Computed values

rev-vdW-DF2 gives the CH2CN/NiSi(111) adsorption system (Ni/Si-terminated, precovered with 13.0 Si atoms nm⁻²) (in-plane cell area 1.16 nm²) a shortest bond from adsorbate C to surface Si of 1.93 Å, a shortest bond from adsorbate N to surface Si of 1.78 Å, a C-H bond length within the adsorbate of 1.09 Å, a C-C bond length within the adsorbate of 1.34 Å and a C-N bond length within the adsorbate of 1.44 Å. r²SCAN+rVV10 gives an O atom (in C6H17HfN2O; bonded to H and Hf, and to Hf of the surface) of the adsorbed product of the step O-Hf(NEtMe)3* + H2O → O-Hf(NEtMe)2(OH)* + HNEtMe (earlier: Hf(NEtMe)4 binds at O-H and loses NEtMe as HNEtMe) on hydroxylated monoclinic HfO2(001) surface (7.6 bridging OH/nm²) (areal coverage of 0.95 per square nanometer) (remark: the product may have lower forms) a bond length O-H of 0.96 Å, a bond length O-Hf of 2.09 Å, a bond length O-Hf (to the surface) of 2.26 Å and a height above the adsorbate-free surface's top heavy atom of 0.9 Å. r²SCAN ΔSCF on r²SCAN+rVV10 geometries predicts that an O atom (in C6H15O3Si; bonded to C and Si) of reacted Si(OEt)4 (split into C6H15O3Si (on W) and C2H5O (on W)) on clean W(110) surface (areal coverage of 0.88 per square nanometer) (remark: its lab check passed, but had no case like this; other products may be lower) has a core-level O 1s binding energy (from the Fermi level, calibrated to one measured line) of 531.89 eV. r²SCAN + transition-state theory with r²SCAN vibrations predicts that an Al vacancy defect (Vac_Al) in Cu3Al (space group Pmmn, No. 59) (with lattice parameters ordered a < b) (remark: this method missed its lab check on diffusion in compounds; its lowest form is Cu vacancy plus Cu on Al's site) has a log10 of the defect's own diffusion coefficient in cm²/s at 300 °C (along c) of -37.2. RPBE on rescaled PBEsol geometries gives the (223) facet of Al3Sc (L12 structure, unreconstructed, vicinal to (111), lowest-energy edge termination in PBEsol at midway chemical potentials, whose least coordinated atom is Sc with 7 neighbours, with 0.33 more Sc atoms per period than the crystal and its terraces would have) (remark: not checked against measurements) a surface energy (chemical potentials midway between the pure elements' limits) of 1.21 J/m2. LAK on r²SCAN geometries gives a Ga atom (bonded to 4 O; 3.56 Å from the defect) at interstitial H (charge -1; as H on metal; nearest metals Zn at 1.6 Å, Ga at 2.6 Å, Ga at 2.7 Å, Ga at 3.1 Å and Ga at 3.1 Å) in In-Ga-Zn oxide (amorphous, 2:3:1 metal atomic ratio) (remark: such values missed their lab check; a learned potential made the glass; usually not the lowest form at this charge) a quadrupole coupling C_Q of ⁷¹Ga of -19.9 MHz. LDA predicts that NaCl-type AlN with 8.33% Zn and 4.17% Ta substitution on the cation sublattice (fully relaxed Al42Zn4Ta2N48 supercell, one special quasi-random structure) (remark: the same calculation in r2SCAN+rVV10 missed its lab check) has an energy relative to the wurtzite phase of 235.9 meV per formula unit. a collision-limit estimate on r²SCAN-D4//PBE0-D3(BJ) gives the gas-phase reaction Ga(NMe2)(OiPr)2 → Ga(OiPr)2 + NMe2 (remark: not checked against measurements) a log10 of an upper bound on the high-pressure rate constant in s⁻¹ (200 °C) of -10.4, a log10 of an upper bound on the high-pressure rate constant in s⁻¹ (300 °C) of -5.2 and a log10 of an upper bound on the high-pressure rate constant in s⁻¹ (400 °C) of -1.6.